Rb2PbBr4 (Pbam) by r2SCAN+rVV10 => density of states effective mass for electrons 2.0 m_e, conduction band effective density of states N_c at 300 K 6.9e+19 per cm³, energy separation to the next conduction band 0.00 eV, valence-band hole effective mass 1.3 m_e, m_h* (DOS) 1.4 m_e, 300 K effective density of valence-band states N_V 4.2e+19 per cm³
C4H4O2N2 (P2_1/c) by r2SCAN+rVV10 => density of states effective mass for electrons 5.5 m_e, conduction band effective density of states N_c at 300 K 3.3e+20 per cm³, energy separation to the next conduction band 0.00 eV, valence-band hole effective mass 3.6 m_e, m_h* (DOS) 8.4 m_e, 300 K effective density of valence-band states N_V 6.1e+20 per cm³
NaLiAl4Si2O10(OH)2 (C2) by r²SCAN => density of states effective mass for electrons 0.47 m_e, conduction band effective density of states N_c at 300 K 8e+18 per cm³, energy separation to the next conduction band 0.31 eV, valence-band hole effective mass 31 m_e, m_h* (DOS) 21 m_e, 300 K effective density of valence-band states N_V 2.5e+21 per cm³
Cd2Zn2SF6 (Fd-3m) by r²SCAN => density of states effective mass for electrons 0.38 m_e, conduction band effective density of states N_c at 300 K 5.8e+18 per cm³, energy separation to the next conduction band 2.76 eV, valence-band hole effective mass 2.4 m_e, m_h* (DOS) 10 m_e, 300 K effective density of valence-band states N_V 8.4e+20 per cm³
YCuSnSe3 (P2_1/m) by r²SCAN => density of states effective mass for electrons 1.2 m_e, conduction band effective density of states N_c at 300 K 3.4e+19 per cm³, energy separation to the next conduction band 0.00 eV, valence-band hole effective mass 1.9 m_e, m_h* (DOS) 4.0 m_e, 300 K effective density of valence-band states N_V 2e+20 per cm³
C8H4N2 (Pmn21) by r2SCAN+rVV10 => density of states effective mass for electrons 5.0 m_e, conduction band effective density of states N_c at 300 K 2.8e+20 per cm³, energy separation to the next conduction band 0.00 eV, valence-band hole effective mass 3.2 m_e, m_h* (DOS) 6.5 m_e, 300 K effective density of valence-band states N_V 4.2e+20 per cm³
C9H10 (P2_1/c) by r2SCAN+rVV10 => density of states effective mass for electrons 3.3 m_e, conduction band effective density of states N_c at 300 K 1.5e+20 per cm³, energy separation to the next conduction band 0.00 eV, valence-band hole effective mass 4.7 m_e, m_h* (DOS) 6.5 m_e, 300 K effective density of valence-band states N_V 4.2e+20 per cm³
CsRb2Pb2F7 (C2/m) by r²SCAN => density of states effective mass for electrons 0.77 m_e, conduction band effective density of states N_c at 300 K 1.7e+19 per cm³, energy separation to the next conduction band 1.00 eV, valence-band hole effective mass 0.87 m_e, m_h* (DOS) 1.1 m_e, 300 K effective density of valence-band states N_V 3.1e+19 per cm³
K2Ti(BO3)2 (R-3m) by r²SCAN => density of states effective mass for electrons 1.8 m_e, conduction band effective density of states N_c at 300 K 6e+19 per cm³, energy separation to the next conduction band 0.45 eV, valence-band hole effective mass 1.7 m_e, m_h* (DOS) 2.8 m_e, 300 K effective density of valence-band states N_V 1.2e+20 per cm³
K2Hg(BrO3)2(NO3)2 (Pnnm) by r²SCAN => density of states effective mass for electrons 1.5 m_e, conduction band effective density of states N_c at 300 K 4.7e+19 per cm³, energy separation to the next conduction band 0.01 eV, valence-band hole effective mass 19 m_e, m_h* (DOS) 17 m_e, 300 K effective density of valence-band states N_V 1.7e+21 per cm³
PbGaF5 (I4/m) by r²SCAN => density of states effective mass for electrons 0.76 m_e, conduction band effective density of states N_c at 300 K 1.7e+19 per cm³, energy separation to the next conduction band 0.26 eV, valence-band hole effective mass 4.4 m_e, m_h* (DOS) 11 m_e, 300 K effective density of valence-band states N_V 8.9e+20 per cm³
K2Ca2OsO6 (C2/m) by r²SCAN => density of states effective mass for electrons 17 m_e, conduction band effective density of states N_c at 300 K 1.7e+21 per cm³, separation between the lowest conduction band and the next one of the same spin 0.51 eV, valence-band hole effective mass 6.7 m_e, m_h* (DOS) 7.3 m_e, 300 K effective density of valence-band states N_V 5e+20 per cm³